Calculated properties

When a (100) slab of orthorhombic Cs2RbI3 (#71) (film 5.3 angstroms in thickness) is calculated with r²SCAN, the γ_surf is 0.1 J/m^2.
When rhombohedral SrB2PbO6 (#148) is calculated with HSE06, the calculated electronic gap between occupied and empty levels is 3.588 eV.
When a (001) slab of monoclinic rubidium ozonide (RbO3) (#14) (film 3.7 angstroms in thickness) is calculated with PBEsol, the calculated min. direct gap is 0.254 eV.
We ran rev-vdW-DF2 on monoclinic lutetium oxychloride (LuOCl) (#12) and found that its average volume per atom is 18 Å3/atom.
When a (110) slab of cubic MgLa2Al (#225) (film 8.1 angstroms in thickness) is calculated with SevenNet-l3i5 (machine-learned potential), the γ_surf is 0.6 J/m^2.
We ran PBEsol on trigonal MnNiSe2 (#164) and found that its near-Fermi-level density of states (DOS, window half-width ≈ 0.2 eV) is 0.489 states/eV per atom, its ⟨vF⟩ is 3.611 10⁵ m/s, its spin polarization near EF is 28.87 % and its maximum local spin moment is 3.493 μ_B.
We ran AM05 on a (110) slab of tetragonal SrMoF6 (#87) (film 8.7 angstroms in thickness) and found that its WF is 4.5 eV.
When tetragonal GaSi2P (#122) is calculated with r2SCAN+D3(BJ), the formation enthalpy is 0.0 eV per atom.
We ran PBEsol on neutral Va_Nb in hexagonal Nb2BGe (#194) (32-atom supercell, referenced to the pure elements) (remark: doubtful) and found that its formation energy is 4.9 eV.
We ran r²SCAN on Pb_In (8-fold site) in monoclinic La3Zn8In3 (#12) (substitution level 1/6) and found that its unit-cell edge length a is 14.28 angstrom, its lattice constant b is 9.917 angstrom, its cell parameter along the c axis is 4.475 angstrom, its average distance from the impurity site to the 2 nearest atoms is 2.742 angstrom and its relative change in volume per atom is 0.947 %.
When Bi_V in trigonal CV2 (#164) (16.7% Bi doping) is calculated with r2SCAN+SOC, the near-Fermi-level density of states (DOS, window half-width ≈ 0.4 eV) is 0.547 states/eV per atom.
When a (311) slab of L12 NbRu3 (film 3.5 angstroms in thickness) is calculated with HSE06 (remark: doubtful: it includes the strain energy of another functional's geometry), the γ_surf is 3.1 J/m^2.
When neutral Va_Ti in rhombohedral TiRuO3 (#148) (40-atom supercell, referenced to the pure elements) is calculated with PBEsol, the formation energy is 4.7 eV.
When orthorhombic Fe3Al2 (#43) is calculated with SevenNet-0 (machine-learned potential), the formation enthalpy is -0.3 eV per atom.
We ran HLE16 on tetragonal K3NiO2 (#92) and found that its maximum local spin moment is 0.822 μ_B.
We ran r²SCAN on monoclinic Ca4IrCu (#15) and found that its near-Fermi-level density of states (DOS, window half-width ≈ 0.4 eV) is 0.513 states/eV per atom.
When a (101) slab of tetragonal CoPd4Al5 (#123) (film 8.7 angstroms in thickness) is calculated with HSE06, the calculated electronic band gap is 0.0 eV.
We ran HSE06 on a (110) slab of monoclinic ScPd6Ga2 (#12) (film 7.7 angstroms in thickness) and found that its WF is 4.5 eV.
When a (100) slab of orthorhombic Fe2Co5Si (#55) (film 7.2 angstroms in thickness) is calculated with PBEsol, the γ_surf is 2.9 J/m^2.
When Sn_In (site 1 of 2) in tetragonal YScIn2N4 (#99) (substitution level 1/8) is calculated with r2SCAN+rVV10, the calculated maximum gap around the Fermi energy is 1.071 eV and the calculated electronic gap between occupied and empty levels is 0.000 eV.
When a (100) slab of tetragonal AuAgIn (#129) (film 8.9 angstroms in thickness) is calculated with PBEsol, the calculated electronic band gap is 0.0 eV.
We ran LDA on N_C (site 2 of 2) in hexagonal Ti4C3S (#194) (16.7% N doping) and found that its near-Fermi-level density of states (DOS, window half-width ≈ 0.4 eV) is 0.364 states/eV per atom.
We ran HSEsol on a (11-20) slab of trigonal CdHgSSe (#156) (film 8.5 angstroms in thickness) and found that its electron affinity χ is 4.3 eV.
When a (11-20) slab of rhombohedral BaNiCu2 (#166) (film 6.2 angstroms in thickness) is calculated with HISS, the WF is 2.9 eV.